Simulation summary

cubic boron arsenide, W dopant on a B site, relaxed off-site W, interstitial–vacancy-like configuration, defect charge -1
functional: GGA-PBEsol
remark: rough, as its electronic state depends on the k-points; sensitive to a small gap between the defect's levels
stretching force constant between W and B (the nearest B among the neighbors of W and of its starting site): 9.5 eV/Å²
stretching force constant between W and B (the 2nd to 3rd nearest B among the neighbors of W and of its starting site): 7.8 eV/Å²
stretching force constant between W and As (the nearest As among the neighbors of W and of its starting site): 8.5 eV/Å²
stretching force constant between W and As (the 2nd to 3rd nearest As among the neighbors of W and of its starting site): 9.0 eV/Å²
stretching force constant between W and As (the 4th to 5th nearest As among the neighbors of W and of its starting site): 8.1 eV/Å²
stretching force constant between W and As (the 6th nearest As among the neighbors of W and of its starting site): 7.8 eV/Å²